Simulation summary

[RPBE] RuAl [Pm-3m], Co on Al's site (remark: it's magnetic in only some functionals): Co defect site moment along the supercell's total magnetic moment = 1.63 μ_B